Computed values

A pair made of a S substitutional on O and a Zn vacancy in B4 zinc monoxide (charge -1, spin 1/2, about Cs symmetry, nucleus: Zn with 3 O at 1.95 to 1.96 Å and 1 S at 2.30 Å, 2.3 Å from the atom with the most spin, mean of 2 alike) was studied in DFT-HSE06 (remark: this charge is never the stable one), where its zinc-67 nuclear quadrupole coupling constant (NQCC) equals 13.3 MHz, its η_Q equals 0.61, its net spin within the atom's Voronoi cell equals 0.023 electrons, its site-projected net spin of s character (PAW sphere) equals -0.002 electrons, its p-projected spin magnetization within the atom's PAW sphere equals 0.004 electrons and its d-orbital spin population in the atom's PAW sphere equals 0.011 electrons.